Q: What does PBEsol+SOC give for a Si substitutional on O (Si_O) in B1 SrO (1 of 16 replaced)?
A: The net spin magnetic moment per cell is 1.998 μ_B, the largest atomic spin magnetic moment is 0.464 μ_B and the maximum magnitude of the site-projected orbital moment is 0.011 μ_B.

Task: estimate the HSE06 result for the (001) SrNi₂In₂ surface [C2/m] (film 9.6 angstroms in thickness).
Answer: calculated band gap 0.00 eV

Q: What does MS1 give for Fr₂PdH₆ [Fm3̄m]?
A: The orientationally averaged effective hole mass (harmonic average) is 1.900 m₀.

Q: What does PBEsol+D3 give for SrLu₂O₄ [Cmcm]?
A: The calculated width of the largest electronic gap close to E_F is 2.772 eV and the calculated energy separation between the highest filled and lowest empty states is 2.772 eV.

Q: What does SOGGA11 give for a Zn substitutional on Cu (Zn_Cu) in Rb₂Cu₂TiS₄ [P4₂/mcm] (1 of 8 replaced)?
A: The net spin magnetic moment per cell is 0.901 μ_B and the largest atomic spin magnetic moment is 0.293 μ_B.

Task: estimate the evGW0@r2SCAN result for TlCuS [P4/nmm].
Answer: calculated E_g^dir 1.024 eV

Task: estimate the PET-OMAD-S (machine-learned potential) result for Y₂HfN₃ [I4/mmm].
Answer: stiffness matrix element C44 137.2 GPa, Poisson's ratio from the Hill-averaged bulk and shear moduli 0.213, speed of sound (longitudinal, polycrystalline) 6.874 km s⁻¹, shear sound speed (polycrystalline) 4.152 km s⁻¹ and Debye temperature from elastic wave velocities 578.9 K

Q: What does WC give for the (112̄0) MgCd₂Se₂Te surface [P3m1] (film 4.4 angstroms in thickness)?
A: The ionization potential (IP) is 5.90 eV.

Q: What does r²SCAN give for Pt₅GaAs [P4/mmm]?
A: The DOS within ~0.4 eV of E_F is 0.210 states/eV per atom.

Q: What does r²SCAN give for a neutral Cu-site vacancy (V_Cu) (next to 4 Co and 8 Cu) in RuCo₆Cu₅ [Pm] (48-atom cell, μ_i = μ_i(pure element))?
A: The formation enthalpy is 1.33 eV.

Q: What does HSE06 give for Sn4PbSe5S [C2/m] (remark: doubtful: it includes the strain energy of another functional's geometry)?
A: The enthalpy of mixing ΔH_mix from the C2/m end members Sn₅Se₅S and Pb₅Se₅S is -16.12 meV per atom.

Task: estimate the PBEsol result for a film, in (100) orientation, of ZrNb₂C₂ (slab thickness of about 10 Å, indexed in the ordered cell, C atoms nearest the surface replaced with B).
Answer: DOS within ~0.2 eV of E_F 0.590 states/eV per atom

Task: estimate the PET-OMat-S (machine-learned potential) result for CsTlTaCl6 [P3m1] (remark: doubtful: the cell and its end members may not have kept one structure).
Answer: enthalpy of mixing ΔH_mix from the P3̄m1 end members Cs₂TaCl₆ and Tl₂TaCl₆ -2.561 meV per atom

Q: What does mBEEF give for a Fe substitutional on Ni (Fe_Ni) in Ni₂As [Fm3̄m] (1 of 16 replaced) (remark: doubtful: the cells may be in different spin or electronic states, so their differences needn't come from the stated change)?
A: The DOS within ~0.4 eV of E_F is 0.630 states/eV per atom.

Q: What does PBEsol+DMFT give for ScRhPtZn [F4̄3m]?
A: The max. long-lived d moment (PM state) is 0.057 μ_B and the largest equal-time local magnetic moment of any d shell is 1.122 μ_B.

Task: estimate the r²SCAN result for a Ga substitutional on Si (Ga_Si) in LiNi₂Si [Fm3̄m] (1 of 8 replaced).
Answer: substitution energy E_sub 0.69 eV